Calculated properties

Crystal & Symmetry & System & Functional & Remark & Result \\
\hline
Bi$_2$Pt$_4$Ti$_3$Sb$_2$ & #121 & for T = 300 K & r²SCAN & - & median phonon mean free path for heat conduction 140 nm; median v$_g$ of heat-carrying phonons 1.9 km s⁻¹; κ-weighted median phonon relaxation time 64 ps \\
wolframite-type ScTaO4 & P2/c & - & r²SCAN & - & static dielectric constant κ 22.2 \\
LaRhO3 & Pnma & - & r²SCAN + spin-orbit coupling & The undoped crystal's own electrons and holes change the coefficient by 10 μV/K or more up to 10¹⁸ per cm³ at 600 K and up to 10¹⁹ at 900 K, and the second set's often at heavier doping and lower temperature too. Those values, of which some even have their sign reversed, hang on the gap, and on giving electrons and holes the same relaxation time. r2SCAN usually makes a gap too narrow. HSE06 gives these bands a gap of 2.12 eV & S (undoped, 600 K) -209 μV K⁻¹; S (undoped, 900 K) -238 μV K⁻¹ \\
CaMn8S16 & P-3m1 & at 600 K & r²SCAN+rVV10 & metallic, and in good metals electrons carry most of the heat; the lattice part leaves out scattering by electrons, so may be too high & lattice thermal conductivity (κ$_l$) along [100] 4.7 W/(m·K); lattice thermal conductivity κ$_l$ in the b direction 4.7 W/(m·K); phonon thermal conductivity parallel to c 0.85 W/(m·K) \\